{"formula": "CH3OH* → CH3* + OH* on CH2CHCH2-precovered Ir(111) (2.9 CH2CHCH2/nm²)", "case": "1.03 nm² cell", "xc": "optB88-vdW//rev-vdW-DF2", "remark": "the same calculation in rev-vdW-DF2 missed its lab check on clean surfaces' barriers; the program warned about an electronic state; a lower path, on which other bonds change too, may exist", "activation barrier from the adsorbed reactant [eV]": 1.99, "reverse activation barrier from the separately adsorbed products [eV]": 2.10, "energy of the transition state relative to the gas-phase reactant [eV]": 1.42}
{"formula": "H abstraction from adsorbed AlH3(N(CH3)3) to give adsorbed AlH2(N(CH3)3) and adsorbed H on Rh(111) with 11.9 Al nm⁻² preadsorbed", "case": "1.01 nm² cell", "xc": "RPBE//rev-vdW-DF2", "remark": "the barrier may be too high, as the path starts above the reactants' lowest state; the surface itself rearranges; the layer rearranges into a higher form than its reference, and a lower one may exist; the search may have missed a lower arrangement of the layer", "activation barrier from the adsorbed reactant [eV]": 0.78, "energy of the transition state relative to the gas-phase reactant [eV]": -0.12, "energy of the transition state less that on the clean surface, both relative to the gas [eV]": 2.66}